Calculated properties

We ran r2SCAN+rVV10 on SrIn (Fdd2) and found that its net moment is 0.00 μB per atom.
When beta-gallium monoselenide (No. 194) is calculated with r2SCAN+rVV10, the density is 5.02 g/cm³, the energy above competing phases is -90 meV/atom and the cohesive energy is 3.54 eV/atom. As measured, it has a density of 5.03 g/cm³ (hexagonal).
We ran r2SCAN+rVV10 on a neutral selenium-site vacancy in Hg2CdTe2Se (No. 36) (under selenium-rich conditions) and found that its defect formation energy is 1.95 eV.
We ran r2SCAN+rVV10 on fluorine at an interstitial site in Mg3CdTe4 (No. 115) and found that its volume that one added F atom takes up is -4.9 Å³ and its change of the cell's net moment with one F atom added is 0.00 μB.